Simulation summary

| Formula | Symmetry | Functional | Average DOS within approximately ±0.4 eV of the Fermi level [states/eV per atom] |
|---|---|---|---|
| Hf₃Ta₄N₇ | C2/m | r2SCAN+SOC | 0.240 |